* amorphous InGaZnO4 of low density (4.75 g/cm³), In atom (bonded to 5 O; 3.00 Å from the defect) at interstitial H (charge -1; as H on metal; nearest metals Ga at 1.5 Å, In at 3.0 Å, Ga at 3.2 Å, Ga at 3.4 Å and Ga at 3.5 Å): r2SCAN (remark: not checked against measurements; a learned potential made the glass; usually not the lowest form at this charge; without the cell's charged background, about 0.2 eV higher per unit of positive charge; with the core hole its sign may differ) initial-state In 1s binding-energy shift (relative to its element's mean in the defect-free film) -0.35 eV, initial-state In 1s binding-energy shift (relative to the same atom without the defect) 0.06 eV
* amorphous InGaZnO_x (In/Ga/Zn molar ratio 5/1/3), In atom (bonded to 6 O; 3.48 Å from the defect) at interstitial H (charge -1; as a hydroxyl; nearest metals Zn at 2.6 Å, In at 2.6 Å, Zn at 3.0 Å, In at 3.0 Å and In at 3.2 Å): r2SCAN (remark: not checked against measurements; a learned potential made the glass; it may ionize in a larger cell; metals trap two of the electrons, and in HSE06 such forms are almost never as stable as charge +1; includes a lasting rearrangement of the glass; without the cell's charged background, about 0.2 eV higher per unit of positive charge; with the core hole its sign may differ) initial-state In 1s binding-energy shift (relative to its element's mean in the defect-free film) -0.43 eV, initial-state In 1s binding-energy shift (relative to the same atom without the defect) -0.22 eV
* amorphous In-Ga-O with In:Ga = 2:1, In atom (bonded to 5 O and 1 H; to 6 O without the defect; 2.18 Å from the defect) at an O vacancy holding two H (charge +2; as one H on metal and a hydroxyl; the missing O was bonded to 4 In; nearest metals In at 2.1 Å, In at 2.2 Å, In at 2.3 Å, In at 2.6 Å and In at 3.6 Å): r2SCAN (remark: not checked against measurements; a learned potential made the glass; without the cell's charged background, about 0.2 eV higher per unit of positive charge; with the core hole its sign may differ) initial-state In 1s binding-energy shift (relative to its element's mean in the defect-free film) 0.11 eV, initial-state In 1s binding-energy shift (relative to the same atom without the defect) 0.32 eV
* amorphous InGaZnO_x (In/Ga/Zn molar ratio 3/1/2), In atom (bonded to 5 O; 2.85 Å from the defect) at interstitial H (charge +1; as a hydroxyl; nearest metals Zn at 2.3 Å, Ga at 2.4 Å, Zn at 2.7 Å, In at 2.8 Å and Ga at 2.9 Å): r2SCAN (remark: not checked against measurements; a learned potential made the glass; without the cell's charged background, about 0.2 eV higher per unit of positive charge; with the core hole its sign may differ) initial-state In 1s binding-energy shift (relative to its element's mean in the defect-free film) 0.12 eV, initial-state In 1s binding-energy shift (relative to the same atom without the defect) 0.02 eV
* amorphous In-Zn oxide (In:Zn = 5:1), In atom (bonded to 6 O; 3.70 Å from the defect) at interstitial H (charge +1; as a hydroxyl; nearest metals In at 2.5 Å, In at 2.6 Å, In at 2.7 Å, In at 2.9 Å and In at 3.0 Å): r2SCAN (remark: not checked against measurements; a learned potential made the glass; without the cell's charged background, about 0.2 eV higher per unit of positive charge; with the core hole its sign may differ) initial-state In 1s binding-energy shift (relative to its element's mean in the defect-free film) 0.26 eV, initial-state In 1s binding-energy shift (relative to the same atom without the defect) 0.11 eV
* amorphous InGaZnO_x (In/Ga/Zn molar ratio 2/1/3), In atom (bonded to 5 O; 3.81 Å from the defect) at interstitial H (charge -1; as a hydroxyl; nearest metals Zn at 2.5 Å, Zn at 2.6 Å, In at 2.7 Å, In at 2.9 Å and Zn at 2.9 Å): r2SCAN (remark: not checked against measurements; a learned potential made the glass; it may ionize in a larger cell; metals trap two of the electrons, and in HSE06 such forms are almost never as stable as charge +1; without the cell's charged background, about 0.2 eV higher per unit of positive charge; with the core hole its sign may differ) initial-state In 1s binding-energy shift (relative to its element's mean in the defect-free film) 0.07 eV, initial-state In 1s binding-energy shift (relative to the same atom without the defect) -0.13 eV
* amorphous In-Zn-O with In:Zn = 1:1, In atom (bonded to 5 O; 2.75 Å from the defect) at an O vacancy holding two H (charge +2; as one H on metal and a hydroxyl; the missing O was bonded to 3 In and 1 Zn; nearest metals Zn at 1.9 Å, In at 2.2 Å, In at 2.2 Å, In at 2.7 Å and Zn at 3.3 Å): r2SCAN (remark: not checked against measurements; a learned potential made the glass; the structure isn't a minimum in HSE06; without the cell's charged background, about 0.2 eV higher per unit of positive charge; with the core hole its sign may differ) initial-state In 1s binding-energy shift (relative to its element's mean in the defect-free film) 0.13 eV, initial-state In 1s binding-energy shift (relative to the same atom without the defect) 0.37 eV
* amorphous In2O3, In atom (neighbours O at 2.11, 2.15, 2.17, 2.21 and 2.25 Å; H at 1.93 Å; nearest metal In at 3.23 Å; 1.93 Å from the defect) at an O vacancy holding two H (charge +2; as one H on metal and a hydroxyl; the missing O was bonded to 4 In; nearest metals In at 1.9 Å, In at 2.2 Å, In at 2.3 Å, In at 2.5 Å and In at 3.7 Å): r2SCAN (remark: not checked against measurements; a learned potential made the glass; without the cell's charged background, about 0.2 eV higher per unit of positive charge; with the core hole its sign may differ) initial-state In 1s binding-energy shift (relative to its element's mean in the defect-free film) 0.20 eV, initial-state In 1s binding-energy shift (relative to the same atom without the defect) 0.40 eV
* amorphous InGaZnO_x (In/Ga/Zn molar ratio 2/1/1), In atom (bonded to 5 O; 3.99 Å from the defect) at interstitial H (charge +1; as a hydroxyl; nearest metals Zn at 2.5 Å, In at 2.6 Å, In at 2.7 Å, In at 2.9 Å and In at 3.2 Å): r2SCAN (remark: not checked against measurements; a learned potential made the glass; without the cell's charged background, about 0.2 eV higher per unit of positive charge; with the core hole its sign may differ) initial-state In 1s binding-energy shift (relative to its element's mean in the defect-free film) 0.11 eV, initial-state In 1s binding-energy shift (relative to the same atom without the defect) 0.01 eV
* amorphous In-Zn-O with In:Zn = 1:3, In atom (with a share of the trapped electrons; neighbours O at 2.14, 2.17, 2.19 and 2.36 Å; nearest metal Zn at 2.94 Å; 1.86 Å from the defect) at an O vacancy (charge 0; the missing O was bonded to 1 In and 3 Zn; nearest metals Zn at 1.6 Å, Zn at 1.8 Å, In at 1.9 Å, Zn at 3.1 Å and Zn at 3.2 Å): r2SCAN (remark: not checked against measurements; a learned potential made the glass; it may ionize in a larger cell; with the core hole its sign may differ) initial-state In 1s binding-energy shift (relative to its element's mean in the defect-free film) 0.21 eV, initial-state In 1s binding-energy shift (relative to the same atom without the defect) 0.19 eV
* amorphous InGaZnO_x (In/Ga/Zn molar ratio 1/3/2), In atom (bonded to 4 O and 1 H; to 5 O without the defect; 2.06 Å from the defect) at interstitial H (charge -1; as H on metal; nearest metals Zn at 1.6 Å, In at 2.1 Å, Ga at 2.4 Å, Ga at 3.1 Å and Ga at 3.2 Å): r2SCAN (remark: not checked against measurements; a learned potential made the glass; usually not the lowest form at this charge; includes a lasting rearrangement of the glass; without the cell's charged background, about 0.2 eV higher per unit of positive charge; with the core hole its sign may differ) initial-state In 1s binding-energy shift (relative to its element's mean in the defect-free film) 0.38 eV, initial-state In 1s binding-energy shift (relative to the same atom without the defect) 0.20 eV
* amorphous InGaZnO_x (In/Ga/Zn molar ratio 3/1/1), In atom (neighbours O at 2.02, 2.11, 2.19 and 2.19 Å; H at 1.91 Å; nearest metal In at 3.04 Å; 1.91 Å from the defect) at interstitial H (charge -1; as H on metal; nearest metals In at 1.9 Å, In at 1.9 Å, Ga at 2.7 Å, Zn at 3.0 Å and Zn at 3.0 Å): r2SCAN (remark: not checked against measurements; a learned potential made the glass; usually not the lowest form at this charge; includes a lasting rearrangement of the glass; without the cell's charged background, about 0.2 eV higher per unit of positive charge; with the core hole its sign may differ) initial-state In 1s binding-energy shift (relative to its element's mean in the defect-free film) 0.24 eV, initial-state In 1s binding-energy shift (relative to the same atom without the defect) -0.22 eV
* amorphous In-Ga-O with In:Ga = 3:1, In atom (bonded to 6 O; 3.08 Å from the defect) at interstitial H (charge -1; as a hydroxyl; nearest metals In at 2.6 Å, Ga at 2.6 Å, In at 2.8 Å, In at 2.8 Å and In at 3.1 Å): r2SCAN (remark: not checked against measurements; a learned potential made the glass; it may ionize in a larger cell; metals trap two of the electrons, and in HSE06 such forms are almost never as stable as charge +1; includes a lasting rearrangement of the glass; without the cell's charged background, about 0.2 eV higher per unit of positive charge; with the core hole its sign may differ) initial-state In 1s binding-energy shift (relative to its element's mean in the defect-free film) -0.32 eV, initial-state In 1s binding-energy shift (relative to the same atom without the defect) 0.28 eV
* amorphous InGaZnO_x (In/Ga/Zn molar ratio 1/1/2), In atom (bonded to 5 O; to 6 O without the defect; 2.42 Å from the defect) at an O vacancy (charge +2; the missing O was bonded to 1 In, 1 Ga and 2 Zn; nearest metals Zn at 2.4 Å, In at 2.4 Å, Zn at 2.6 Å, Ga at 2.8 Å and Ga at 3.6 Å): r2SCAN (remark: not checked against measurements; a learned potential made the glass; includes a lasting rearrangement of the glass; without the cell's charged background, about 0.2 eV higher per unit of positive charge; with the core hole its sign may differ) initial-state In 1s binding-energy shift (relative to its element's mean in the defect-free film) -0.04 eV, initial-state In 1s binding-energy shift (relative to the same atom without the defect) 0.19 eV
* amorphous In-Ga-Zn oxide (In:Ga:Zn = 4:2:3), In atom (bonded to 6 O; 3.69 Å from the defect) at an O vacancy (charge +2; the missing O was bonded to 1 In, 1 Ga and 1 Zn; nearest metals Zn at 2.0 Å, Ga at 2.5 Å, In at 2.5 Å, Zn at 3.2 Å and Ga at 3.6 Å): r2SCAN (remark: not checked against measurements; a learned potential made the glass; without the cell's charged background, about 0.2 eV higher per unit of positive charge; with the core hole its sign may differ) initial-state In 1s binding-energy shift (relative to its element's mean in the defect-free film) 0.39 eV, initial-state In 1s binding-energy shift (relative to the same atom without the defect) 0.13 eV
* amorphous InGaZnO_x (In/Ga/Zn molar ratio 2/2/1), In atom (bonded to 5 O; 2.90 Å from the defect) at interstitial H (charge -1; as a hydroxyl; nearest metals In at 2.5 Å, In at 2.7 Å, Ga at 2.8 Å, In at 2.8 Å and In at 2.9 Å): r2SCAN (remark: not checked against measurements; a learned potential made the glass; metals trap two of the electrons, and in HSE06 such forms are almost never as stable as charge +1; without the cell's charged background, about 0.2 eV higher per unit of positive charge; with the core hole its sign may differ) initial-state In 1s binding-energy shift (relative to its element's mean in the defect-free film) -0.13 eV, initial-state In 1s binding-energy shift (relative to the same atom without the defect) -0.07 eV